[ωB97X-D3(BJ)] gaseous GeCl3(SMe)⁺, doublet, cation of: trichloro(methanethiolato)germane: shortest central atom–ligand distance d(Ge–Cl) = 2.075 Å, longest Ge(center)–Cl(ligand) distance = 2.086 Å, germanium–sulfur distance = 2.331 Å, smallest ∠(Cl–Ge–Cl) = 114 degrees, maximum Cl-Ge-Cl angle = 115 degrees, minimum bond angle θ(Cl–Ge–S) = 103 degrees
[ωB97X-D3(BJ)] gaseous GeCl3(NEt2), name: trichloro(diethylamino)germane: shortest central atom–ligand distance d(Ge–Cl) = 2.120 Å, longest Ge(center)–Cl(ligand) distance = 2.139 Å, germanium–nitrogen distance = 1.794 Å, smallest ∠(Cl–Ge–Cl) = 106 degrees, maximum Cl-Ge-Cl angle = 109 degrees, minimum bond angle θ(Cl–Ge–N) = 110 degrees
[PBE0-D3(BJ)] gaseous GeCl3(NH2): r_min(Ge–Cl), centre to ligand = 2.120 Å, largest Ge-Cl separation between central Ge and a ligand Cl = 2.138 Å, Ge-N bond distance, center to ligand = 1.799 Å, IAO atomic charge at the Ge centre = 1.14 e, QTAIM atomic charge q(Ge) at the central atom = 2.05 e
[ωB97X-D3(BJ)] gaseous GeCl4(NMe3)⁻, doublet, in loosely held pieces, anion of: tetrachloro(trimethylamine)germanium: distance between the closest pair of germanium and chlorine atoms = 2.224 Å, germanium–nitrogen distance = 2.763 Å
[ωB97X-D3(BJ)] gaseous GeCl3(OH)⁺, doublet, cation of: trichloro(hydroxy)germane: shortest central atom–ligand distance d(Ge–Cl) = 2.056 Å, longest Ge(center)–Cl(ligand) distance = 2.178 Å, germanium–oxygen distance = 1.708 Å, smallest ∠(Cl–Ge–Cl) = 75 degrees, maximum Cl-Ge-Cl angle = 115 degrees, minimum bond angle θ(Cl–Ge–O) = 111 degrees
[ωB97X-D3(BJ)] gaseous GeCl3(OAc)⁺, doublet, cation of: (acetato)trichlorogermane: shortest central atom–ligand distance d(Ge–Cl) = 2.067 Å, longest Ge(center)–Cl(ligand) distance = 2.117 Å, shortest central atom–ligand distance d(Ge–O) = 1.864 Å, longest Ge(center)–O(ligand) distance = 3.103 Å, smallest ∠(Cl–Ge–Cl) = 114 degrees, maximum Cl-Ge-Cl angle = 117 degrees
[ωB97X-D3(BJ)] gaseous GeCl3(SMe), name: trichloro(methanethiolato)germane: shortest central atom–ligand distance d(Ge–Cl) = 2.115 Å, longest Ge(center)–Cl(ligand) distance = 2.128 Å, germanium–sulfur distance = 2.164 Å, smallest ∠(Cl–Ge–Cl) = 106 degrees, maximum Cl-Ge-Cl angle = 109 degrees, minimum bond angle θ(Cl–Ge–S) = 109 degrees
[ωB97X-D3(BJ)] gaseous GeCl3(SMe)⁻, doublet, anion of: trichloro(methanethiolato)germane: shortest central atom–ligand distance d(Ge–Cl) = 2.233 Å, longest Ge(center)–Cl(ligand) distance = 2.383 Å, germanium–sulfur distance = 2.245 Å, smallest ∠(Cl–Ge–Cl) = 99 degrees, maximum Cl-Ge-Cl angle = 151 degrees, minimum bond angle θ(Cl–Ge–S) = 95 degrees
[ωB97X-D3(BJ)] gaseous GeCl2(OH)2⁻, doublet, anion of: dichlorodihydroxygermane: shortest central atom–ligand distance d(Ge–Cl) = 2.292 Å, longest Ge(center)–Cl(ligand) distance = 2.495 Å, central atom–ligand distance d(Ge–O) = 1.806 Å, θ(Cl–Ge–Cl) = 165 degrees, minimum bond angle θ(Cl–Ge–O) = 91 degrees, largest ∠Cl–Ge–O = 97 degrees
[PBE0-D3(BJ)] gaseous GeCl2(OMe2): r_min(Ge–Cl), centre to ligand = 2.221 Å, largest Ge-Cl separation between central Ge and a ligand Cl = 2.237 Å, Ge-O bond distance, center to ligand = 2.210 Å, IAO atomic charge at the Ge centre = 0.58 e, QTAIM atomic charge q(Ge) at the central atom = 1.17 e
[ωB97X-D3(BJ)] gaseous GeCl3(OEt)⁺, doublet, cation of: trichloro(ethoxy)germane (remark: the ion is at best metastable): shortest central atom–ligand distance d(Ge–Cl) = 2.073 Å, longest Ge(center)–Cl(ligand) distance = 2.084 Å, germanium–oxygen distance = 1.910 Å, smallest ∠(Cl–Ge–Cl) = 114 degrees, maximum Cl-Ge-Cl angle = 117 degrees, minimum bond angle θ(Cl–Ge–O) = 101 degrees
[ωB97X-D3(BJ)] gaseous GeCl3(NHtBu)⁻, doublet, anion of: (tert-butylamino)trichlorogermane: shortest central atom–ligand distance d(Ge–Cl) = 2.248 Å, longest Ge(center)–Cl(ligand) distance = 2.392 Å, germanium–nitrogen distance = 1.834 Å, smallest ∠(Cl–Ge–Cl) = 99 degrees, maximum Cl-Ge-Cl angle = 150 degrees, minimum bond angle θ(Cl–Ge–N) = 91 degrees
[ωB97X-D3(BJ)] gaseous GeCl2(SMe2), name: dichloro(dimethyl sulfide)germanium: shortest central atom–ligand distance d(Ge–Cl) = 2.227 Å, longest Ge(center)–Cl(ligand) distance = 2.240 Å, germanium–sulfur distance = 2.529 Å, θ(Cl–Ge–Cl) = 99 degrees, minimum bond angle θ(Cl–Ge–S) = 88 degrees, largest ∠Cl–Ge–S = 91 degrees
[ωB97X-D3(BJ)] gaseous GeCl2(NH3)⁻, doublet, in loosely held pieces, anion of: amminedichlorogermanium: distance between the closest pair of germanium and chlorine atoms = 2.317 Å, germanium–nitrogen distance = 3.827 Å